Calculated properties

According to r2SCAN, an O atom (bonded to 2 In and 2 Zn; to 1 In and 2 Zn without the defect; 2.61 Å from the defect) at an O vacancy holding one H (charge +1; as H on metal; the missing O was bonded to 3 In and 1 Zn; nearest metals Zn at 1.6 Å, In at 2.1 Å, In at 2.6 Å, Zn at 3.0 Å and In at 3.0 Å) in amorphous mixed oxide of indium, gallium and zinc in the atomic proportions 5:1:3 (remark: such values missed their lab check; a learned potential made the glass) has a ¹⁷O QCC (C_Q) of -2.18 MHz and a quadrupolar asymmetry parameter η_Q of 0.64.
According to r2SCAN, an O atom (bonded to 3 Ga; 3.16 Å from the defect) at interstitial H (charge -1; as H on metal; nearest metals Ga at 1.7 Å, Ga at 2.0 Å, Ga at 2.5 Å, Zn at 2.9 Å and Ga at 3.1 Å) in amorphous ternary oxide containing gallium and zinc in a mole ratio of 5 to 1 (remark: such values missed their lab check; a learned potential made the glass; usually not the lowest form at this charge) has a ¹⁷O QCC (C_Q) of 4.66 MHz and a quadrupolar asymmetry parameter η_Q of 0.72.
At the r2SCAN level, an O atom (bonded to 2 In and 2 Ga; 3.84 Å from the defect) at interstitial H (charge -1; as a hydroxyl; nearest metals Ga at 2.3 Å, In at 2.6 Å, Ga at 2.7 Å, In at 3.0 Å and Ga at 3.5 Å) in amorphous ternary oxide containing indium and gallium in a mole ratio of 2 to 1 (remark: such values missed their lab check; a learned potential made the glass; it may ionize in a larger cell; metals trap two of the electrons, and in HSE06 such forms are almost never as stable as charge +1; includes a lasting rearrangement of the glass) shows a ¹⁷O QCC (C_Q) of 1.02 MHz and a quadrupolar asymmetry parameter η_Q of 0.59.
According to r2SCAN, an O atom (bonded to 2 Ga and 1 Zn; 2.86 Å from the defect) at an O vacancy (charge +2; the missing O was bonded to 1 Ga and 3 Zn; nearest metals Ga at 2.1 Å, Zn at 2.2 Å, Zn at 2.4 Å, Zn at 3.1 Å and Zn at 3.1 Å) in amorphous ternary oxide containing gallium and zinc in a mole ratio of 1 to 2 (remark: such values missed their lab check; a learned potential made the glass) has a ¹⁷O QCC (C_Q) of 5.61 MHz and a quadrupolar asymmetry parameter η_Q of 0.79.